Formula & Space group & Functional & Remark & Result \\
\hline
YMg5 & R32 & vdW-DF-C09 & doubtful: it includes the strain energy of another functional's geometry & enthalpy of formation 0.02 eV per atom \\
ordered Ba0.5Sr0.5Mg6Zn4 & P-6m2 & PET-OMAD-S (machine-learned potential) & - & average volume per atom 21.2 Å^3/atom \\